Computed values

fluorinated (-111) surface of monoclinic HfO2, carrying 18.3 F per nm², after 4.6 exchanges per nm², each of an O for 2 F, one impact of a neutral 50 eV Ar atom, incident along the normal, on a line that passes 0.85 Å from F 2.1 Å below the top and 1.61 Å from Hf 2.9 Å below the top, slab at 0 K, depths below the host's highest atom, negative above it by r2SCAN molecular dynamics (remark: one trajectory, not a mean) → projectile depth d(t = 0.8 fs) -2.51 Å, projectile depth d(t = 5 fs) -1.86 Å, projectile depth d(t = 9.2 fs) -1.21 Å, projectile depth d(t = 13.4 fs) -0.56 Å, projectile depth d(t = 17.6 fs) 0.09 Å, projectile depth d(t = 21.9 fs) 0.73 Å